According to r²SCAN, TiOF (titanium(III) oxyfluoride) in P41212, No. 92 (keeping the VOF lattice) has a mean nearest-neighbour distance of 1.893 Å and an average Ti-site bond length (6 nearest neighbors) of 2.004 Å.
At the r²SCAN level, Zr7Cr6 in R-3m, No. 166 (keeping the Ta7Cr6 lattice) shows a mean nearest-neighbour distance of 2.574 Å and an average first-shell bond length around the Zr site of 2.926 Å.
According to HSE06, CdHgZn2Te2Se2 in P1 (on the lattice of MgHgZn2Te2Se2) has a mean nearest-neighbour distance of 2.562 Å and an average Cd-site bond length (4 nearest neighbors) of 2.730 Å.
According to r²SCAN, hexagonal-diamond germanium (+3% shear deformation between [0001] and [1-100]) has a mean nearest-neighbour distance of 2.444 Å, a smallest first-neighbour distance of germanium of 2.442 Å and a largest Ge–ligand distance in the first coordination shell of 2.468 Å.
At the r²SCAN level, BaNaBiS3 in P21/m (on the lattice of BaAgBiS3) shows a mean nearest-neighbour distance of 2.757 Å and an average Na-site bond length (6 nearest neighbors) of 2.740 Å.
At the HSE06 level, CdCN2 (cadmium cyanamide) in R-3m, No. 166 ((0001) biaxial strain, ε∥ = -2.4%, ε⊥ = 0) shows a mean nearest-neighbour distance of 1.503 Å, a smallest first-neighbour distance of nitrogen of 1.222 Å and a largest N–ligand distance in the first coordination shell of 1.222 Å.
At the HSE06 level, 2H-ScCuO2 in P63/mmc (+4.5% shear strain between [11-20] and [1-100]) shows a mean nearest-neighbour distance of 1.902 Å, a smallest first-neighbour distance of oxygen of 1.836 Å and a largest O–ligand distance in the first coordination shell of 1.836 Å.
According to r²SCAN, Al4Zr2C5 in R-3m, No. 166 ((10-10) biaxial strain, ε∥ = +1.5%, ε⊥ = 0) has a mean nearest-neighbour distance of 2.106 Å, a smallest first-neighbour distance of zirconium of 2.370 Å and a largest Zr–ligand distance in the first coordination shell of 2.411 Å.